Calculated properties

## Co4Ir2TaTi in P4mm, point defect Fe(Ir), 1 in 8
r²SCAN results
D(E) averaged from about 0.4 eV below to about 0.4 eV above EF: 0.687 states/eV per atom
spin polarization P close to the Fermi level: -67.16 %
net spin magnetization integrated over the cell: 18.58 Bohr magnetons
largest on-site spin moment: 2.591 Bohr magnetons

## AlGa5N4As2 in Cm, point defect Vac(As)[0] (next to 2 Al and 2 Ga), 36-atom cell
HSE06 results
calculated widest DOS gap near the Fermi level EF: 0.398 eV
calculated E_LUMO − E_HOMO: 0.000 eV

## (10-10)-oriented VMoC2 surface in P-3m1, 9.9 Å film
LDA results
surface energy per unit area: 2.4 J/m^2

## BiBa2KO5 in Immm
HSE06 results
calculated band-gap energy: 3.1 eV

## PdLaMg in P-62m, point defect Mg(La)[0], 27-atom cell
AM05 results
D(E) averaged from about 0.4 eV below to about 0.4 eV above EF: 0.726 states/eV per atom

## PtMo12Si3 in Pmmm, point defect Vac(Mo)[0] (site 5 of 5), 32-atom cell, from the pure elements
SOGGA11 results
remark: doubtful: it includes the strain energy of another functional's geometry
energy of formation: 2.1 eV

## HgZnS2 in Pna21, (100) surface, 10.2 Å film
HSE06 results
E_vac − E_CBM: 4.2 eV

## VTe2 in P-6m2
r2SCAN+D3(BJ) results
D(E) averaged from about 0.4 eV below to about 0.4 eV above EF: 0.402 states/eV per atom
spin polarization P close to the Fermi level: 60.06 %
largest on-site spin moment: 1.367 Bohr magnetons

## MnRhSb in F-43m, (110) surface, 4.2 Å film
r²SCAN results
average distance from each atom to its closest neighbor: 2.501 angstrom
slab thickness between the outermost nuclei: 2.314 angstrom
min. internuclear distance: 2.457 angstrom

## SnIr6Sc5 in C2/m, point defect B(i)[0], 24-atom cell
r2SCAN+SOC results
D(E) averaged from about 0.4 eV below to about 0.4 eV above EF: 0.333 states/eV per atom

## L12 Pd3Fe in Pm-3m, point defect Au(Pd), 1 in 24
PBEsol results
lattice parameter along the a axis: 3.833 angstrom
mean dopant-site bond length (CN = 12): 2.733 angstrom
relative variation of the volume per atom: 0.556 %

## NbTe3, Ta substituting for Nb in a sheet, 1 in 8
MS-B86bl results
vacuum work function: 4.7 eV

## (010)-oriented Mo2WTa surface in Immm, 4.5 Å film
LDA results
D(E) averaged from about 0.2 eV below to about 0.2 eV above EF: 1.315 states/eV per atom

## double perovskite PtCoLa2O6
N12 results
calculated band-gap energy: 0.2 eV

## Pt2ZnGa2 in P4/mbm, (100) surface, 10.4 Å film
HISS results
remark: doubtful: it includes the strain energy of another functional's geometry
surface energy per unit area: 1.7 J/m^2

## InAu12Pd3 in P4/mmm, point defect Zn(Pd) (site 1 of 2), 1 in 6
MACE-MPA-0 (machine-learned potential) results
substitution energy: -0.2 eV